a-In–Ga–Zn–O with cation ratio In:Ga:Zn = 2:1:2, Zn atom (bonded to 4 O at 1.88 to 2.17 Å), defect-free, quenched sample 1; r²SCAN with semicore states (remark: such values missed their lab check; a learned potential made the glass); ⁶⁷Zn C_Q -28.0 MHz
amorphous MoO<sub>3</sub> with 4.1 OH/nm² (model of the native oxide on Mo), HfCl4 adsorbed on a full inhibitor layer of 3-hexyne (bound by hexyne + H* → C6H11*; 2.7 per nm²), less one molecule per cell,, 1.46 nm² cell; r²SCAN+rVV10 (remark: not checked against measurements; one patch of a glass that a learned potential made); energy of molecular adsorption, with negative values meaning bound -1.10 eV
ZrCl<sub>4</sub> adsorbed on the clean Pd(111) surface, coverage 0.95 per nm², intact; vdW-DF2; shortest interfacial Zr-Pd bond, adsorbate Zr to substrate Pd 2.95 Å
amorphous InGaZnO4 of low density (5.53 g/cm³), O atom (bonded to 1 In, 1 Ga and 2 Zn at 1.91 to 2.41 Å), defect-free, quenched sample 6; r2SCAN (remark: such values missed their lab check; a learned potential made the glass); ¹⁷O quadrupole coupling C_Q (eQV_zz/h) 2.75 MHz; EFG asymmetry parameter η 0.47
gas-phase dissociation SiCl2(SMe2)⁺ → SiCl2⁺ + Me2S; ωB97M-V//ωB97X-D3(BJ) (remark: not checked against measurements); ΔE of dissociation at 0 K 2.65 eV
amorphous InGaO_x (In/Ga = 3/1), Ga atom (bonded to 4 O; 2.40 Å from the defect) at an O vacancy (charge +2; the missing O was bonded to 2 In and 1 Ga; nearest metals In at 2.1 Å, Ga at 2.4 Å, In at 2.8 Å, In at 3.1 Å and In at 3.5 Å); LAK on r²SCAN geometries (remark: such values missed their lab check; a learned potential made the glass; includes a lasting rearrangement of the glass); NQCC C_Q for Ga-71 18.1 MHz
gas-phase dissociative ionization e⁻ + Te(iPr)F → TeF⁺ + iPr + 2 e⁻; ωB97M-V//ωB97X-D3(BJ) (remark: not checked against measurements); thermochemical threshold at 0 K 11.31 eV
the gas-phase dissociative ionization e⁻ + OCH3 → CH3 + O⁺ + 2 e⁻, parent molecule: methoxy radical; CCSD(T)//ωB97X-D3(BJ) (remark: not checked against measurements); thermochemical threshold at 0 K 17.27 eV